DFT results

We ran DFT (r2SCAN) on strontium palladium copper silicide (Sr$_{2}$Pd$_{4}$CuSi$_{3}$) [P-4m2, tetragonal] and found that its imaginary part of the interband dielectric function at 3 eV is 7.2 and its imaginary part of the interband dielectric function at 5 eV is 5.0. We ran DFT (r2SCAN) on La$_{2}$PtZnIn intermetallic [P2$_{1}$/m, monoclinic] and found that its average Bader volume per La atom is 24.5 Å3, its average Bader volume per Pt atom is 27.0 Å3, its average Bader volume per Zn atom is 19.4 Å3 and its average Bader volume per In atom is 34.9 Å3.